DFT results

Within revPBE, a tungsten(110) slab (thickness t = 4.5 Å) is found to have a density of electronic states g(E) within roughly 0.2 eV on either side of the Fermi level of 0.994 states/eV per atom.
A neutral oxygen vacancy (next to 2 Ga and 1 In) in AlGa2InO6 in Cm (30-atom host supercell) was studied in vdW-DF, where its calculated largest spacing between adjacent energy levels near the Fermi level equals 2.029 eV and its calculated energy gap between occupied and unoccupied states equals 2.029 eV.
a C2ScV(11-20) slab in R-3m (thickness t = 9.2 Å) was studied in DFT (PBE), where its surface energy γ equals 2.35 J/m^2.
a CuPt(100) slab in C2/m (thickness t = 6.6 Å) was studied in r2SCAN meta-GGA, where its surface energy γ equals 1.96 J/m^2.
Within rev-vdW-DF2, a sheet of GeSb2Se4 is found to have a calculated energy gap between occupied and unoccupied states of 0.046 eV.
Within r2SCAN+rVV10, a LaMnSi2(001) slab in Cmcm (thickness t = 6.0 Å) is found to have a density of electronic states g(E) within roughly 0.2 eV on either side of the Fermi level of 0.328 states/eV per atom, a spin polarisation in the vicinity of the Fermi level of -34.92 % and a largest local magnetic moment (spin contribution) of 3.127 μ_B.
Within DFT (PBE), AlAs4In4P in Cm is found to have a lattice constant a of 7.386 Å, a cell length b of 4.297 Å, a unit-cell edge length c of 17.66 Å, a mass density of 4.886 g cm⁻³, an average nearest-neighbor distance ⟨d_NN⟩ of 2.588 Å and an average distance d_avg from Al to the 4 nearest atoms of 2.550 Å.
Within DFT (PBE), a neutral molybdenum vacancy in MoN2Ta in P-3m1 (36-atom host supercell) is found to have an avg. 1NN radial relaxation around the defect (+ outward, − inward) of 0.051 Å and a largest displacement of a host atom of 0.165 Å.
a CLi4SrTe(11-20) slab in R3m (thickness t = 4.3 Å) was studied in HSE06 hybrid DFT (remark: doubtful: the cells may differ in a second way, such as a distortion that only some of them made, so their differences needn't come from the stated change), where its E_vac − E_CBM equals 2.40 eV.
Within DFT (PBEsol), a (110) film of WGeSi (about 14 Å thick, with Sn for the outermost Ge) is found to have a density of states at the Fermi level of 0.691 states/eV per atom.
Within DFT (PBE), a HfO6Sr2Zr(100) slab in I4/m (thickness t = 8.7 Å) is found to have an E_vac − E_CBM of 2.24 eV.
Substitutional cadmium on the aluminum site (site 1 of 3) in AlInN2 in P3m1 (1-in-9 replacement) was studied in DFT (PBE) (remark: doubtful), where its net spin magnetic moment per cell equals 0.242 μ_B and its largest local magnetic moment (spin contribution) equals 0.016 μ_B.
Within DFT-LDA, GaInSeTe in C2 is found to have an average electron effective mass of 0.54 m0.
Within DFT (PBEsol), a beta-platinum(II) iodide(010) slab (thickness t = 8.5 Å) is found to have a surface energy γ of 0.38 J/m^2.
Within r2SCAN+rVV10, a sheet of 3R-molybdenum ditelluride (2-layer-thick film) is found to have an average nearest-neighbor distance ⟨d_NN⟩ of 2.720 Å, a thickness t measured between outermost atomic centres of 10.72 Å and a mean interlayer distance of 7.137 Å.
Substitutional nitrogen on the oxygen site (3-fold site) in strontium stannate in Imma (1-in-24 replacement) was studied in DFT (PBEsol) (remark: doubtful: it includes the strain energy of another functional's geometry), where its substitution energy equals 5.15 eV.